CdF6Zn2 in No. 148; r2SCAN+rVV10; magnetic moment per atom 0.00 Bohr magnetons per atom
CrF6K2Na in No. 123; r2SCAN+U; magnetic moment per atom 0.00 Bohr magnetons per atom
CdNa2O2 in No. 9; HSE06; formation energy -1.17 eV per atom
BBe2Mn3W3 in No. 189; r2SCAN; crystal density 12.73 g/cm3; energy relative to the most stable decomposition products 51 meV/atom; cohesive energy (E_coh) 5.44 eV per atom; DOS(E_F) 0.11 per eV per atom
Cl3Ni in No. 148; r2SCAN+rVV10; computed direct gap E_g^dir 0.47 eV
Br3KMg in No. 160; G0W0 with the Bethe-Salpeter equation (from r2SCAN); lowest direct exciton energy (G0W0+BSE) 5.59 eV; computed excitonic binding energy entering the optical bandgap 0.88 eV
Na2CuCdF7 in Imma; HSE06; V/N 13.4 Å^3/atom
Li3AlP2 in Ibam; r2SCAN with spin-orbit coupling; spin-orbit split-off energy Δ_SO (r2SCAN) 0.052 eV; spin splitting at the top of the valence band with the r2SCAN meta-GGA 0.000 meV; r2SCAN Rashba coefficient α_R at the valence band maximum 0.00 eV Å; CBM spin splitting (r2SCAN) 0.000 meV; α_R (CBM, r2SCAN) 0.00 eV Å
BiCuS2 in No. 11; HSE06+D3; magnetic moment per atom 0.00 Bohr magnetons per atom
CsNaSe in No. 194; PBE; crystal density 3.54 g/cm3; energy relative to the most stable decomposition products 58 meV/atom; cohesive energy (E_coh) 2.53 eV per atom
BiCmBr6 in No. 163; r2SCAN+rVV10; computed VBM–CBM gap 3.38 eV
Li2CoGe in F-43m, no spin; r2SCAN; crystal density 5.11 g/cm3; cohesive energy (E_coh) 3.07 eV per atom; DOS(E_F) 0.60 per eV per atom
BiNaO6Ti2 in No. 99; r2SCAN+rVV10; bulk modulus K 86 GPa
CrO7OsSr3 in No. 107; r2SCAN; crystal density 6.63 g/cm3; energy relative to the most stable decomposition products 26 meV/atom; cohesive energy (E_coh) 5.57 eV per atom; DOS(E_F) 0.18 per eV per atom
RuRhGaGe2 in P-4c2; r2SCAN; magnetic moment per atom 0.00 Bohr magnetons per atom
MnO3Y in No. 11, metal: Li, role: cathode; r2SCAN+U+rVV10; average discharge voltage to a 1.5 V cutoff vs. Li metal 1.86 V; capacity for lithium uptake on discharge to 1.5 V 70 mAh/g; volume expansion on discharge to 1.5 V vs. Li metal 19 %